Computed values

compound  space group  system  functional  remark  vacuum work function [eV]
CaZnIn(101̄0) slab  P6̄2m  slab thickness = 18.8 Å  r2SCAN+rVV10  -  3.08
TiMnGaC(101̄0) slab  P6₃mc  slab thickness = 7.7 Å  GGA-PBEsol  -  4.09
TaTcIrAl  F-43m  (110) surface, 13.1 Å film  GGA-PBEsol  -  4.71
Hf₄Zr₃Ti(110) slab  Pmn2₁  slab thickness = 10.6 Å  r2SCAN meta-GGA  -  3.58
Ca₅Mg(112̄0) slab  P6̄m2  slab thickness = 7.6 Å  AM05  -  1.46
MgHfZn(100) slab  P4/nmm  slab thickness = 8.0 Å  optB88-vdW  -  3.73
ReB2-type RuB₂(101̄0) slab  -  slab thickness = 5.0 Å  r2SCAN+rVV10  -  5.00
Ag₂CuSbTe₄(100) slab  I4̄2m  slab thickness = 6.2 Å  GGA-PBEsol  -  4.98
Sr2TaO4  I4/mmm  (100) surface, 6.0 Å film  HSE06 hybrid DFT  -  2.49
Sc₃RuPt₂(110) slab  P4/mmm  slab thickness = 4.6 Å  optPBE-vdW  -  3.92
Ti₂TaMo₆(010) slab  C2/m  slab thickness = 19.8 Å  HSE06 hybrid DFT  -  4.75
stage-2 lithiated graphite (LiC₁₂)  -  two-dimensional (2D) nanosheet, 1-layer  rev-vdW-DF2  -  3.52
CrMoAs₂(110) slab  Pmc2₁  slab thickness = 11.6 Å  r2SCAN meta-GGA  doubtful  4.96
CV₂  -  thin (110)-oriented layer, approximately 7 Å thick, with Cr on the outermost V sites  r2SCAN meta-GGA  doubtful  3.68
Nb₂CN(110) slab  Cmc2₁  slab thickness = 8.2 Å  HSE06 hybrid DFT  -  2.84
Hf2TiAl3  P63/mmc  (10-10) surface, 13.9 Å film  r2SCAN meta-GGA  -  4.00
ZrPdSn(010) slab  Pnma  slab thickness = 4.5 Å  GGA-PBEsol  -  4.47
Y₅CuGa₄(110) slab  P4/mmm  slab thickness = 4.9 Å  HSE06 hybrid DFT  -  3.20
FePt₅Zn₄(110) slab  P4/mmm  slab thickness = 7.9 Å  GGA-PBEsol  -  4.90
PtNi6Zn2  C2/m  (100) surface, 7.6 Å film  HISS  doubtful  4.21
Y₃GeTe₂(100) slab  Immm  slab thickness = 4.2 Å  HISS  -  3.12
Fe₃CoPt₄(110) slab  P4/mmm  slab thickness = 9.5 Å  GGA-PBEsol  -  5.04
VPt₄Pd₂(001) slab  C2/m  slab thickness = 12.2 Å  GGA-PBEsol  -  5.25
Hf₅NbRu₆(001) slab  Immm  slab thickness = 6.8 Å  HSE06 hybrid DFT  -  4.35